Formula & Case & Method & Remark & Ferroelectric displacement of the metal ions along armchair at s = 0.13 Å [Å] & Ferroelectric displacement of the metal ions along armchair at s = 0.27 Å [Å] & Ferroelectric displacement of the metal ions along armchair at s = 0.41 Å [Å] & Ferroelectric displacement of the metal ions along armchair at s = 0.54 Å [Å] & Ferroelectric displacement of the metal ions along armchair at s = 0.68 Å [Å] \\
\hline
single-layer SnS with the SnS structure & at -1% biaxial strain, uniform polarization reversal at fixed lattice, s is the path length over all atoms & r2SCAN+rVV10 & not checked against measurements & 0.31 & 0.21 & 0.11 & 0.04 & 0.00 \\